BLYP gives rhombohedral NbV₂MoS₆ [#146] (remark: doubtful: it relaxed to a cell whose proportions differ from the given one's by over 8%) a density of states within about 0.2 eV of the Fermi level of 0.681 states/eV per atom, a spin polarisation near the Fermi level of 26.94 % and a largest spin moment on one atom of 1.863 μB.
PBE predicts that rhombohedral ordered Mg₀.₈Cd₀.₂Se [#160] has a volume of 27 Å³/atom.
rev-vdW-DF2 predicts that monoclinic YAl₃B₂N₆ [#8] (remark: doubtful) has a hole mass (harmonic mean over directions) of 1.041 m_e.
PBEsol gives wurtzite ZnS [P63mc] (+2.4% uniaxial strain along [11-20], other dimensions held) an energy relative to the unstrained cell of 3.890 meV/atom and a uniaxial stress, positive in tension of 2.889 GPa.